[PW6B95-D3(BJ)//ωB97X-D3(BJ)] the reactant complex of the gas-phase protolysis IrCl(CO)3 + HCOOH → Ir(HCOO)(CO)3 + HCl, singlet (remark: not checked against measurements): H − H(separated reactants) at 298 K = -29.6 kJ/mol
[PW6B95-D3(BJ)//ωB97X-D3(BJ)] intermediate of the gas-phase ligand exchange ScCp2Cl + AlH3 → ScHCp2 + AlH2Cl, spin singlet, original and newly formed bonds coexisting (remark: not checked against measurements): H − H(separated reactants) at 298 K = -164.1 kJ/mol
[r²SCAN-D4//ωB97X-D3(BJ)] intermediate of the gas-phase ligand exchange Ti(N(CH3)2)4 + AlH3 → TiH(N(CH3)2)3 + AlH2(N(CH3)2), spin singlet, original and newly formed bonds coexisting (remark: not checked against measurements): H − H(separated reactants) at 298 K = -142.7 kJ/mol
[PBE0-D3(BJ)//ωB97X-D3(BJ)] reactant complex of the gas-phase reaction CoCp(CO)2 + Si(OH)4 → Co(OSi(OH)3)(CO)2 + CpH, singlet; second reactant: a molecular model of a silanol, in a model with no Si-H; surface modeled: silica (remark: not checked against measurements): H − H(separated reactants) at 298 K = -28.8 kJ/mol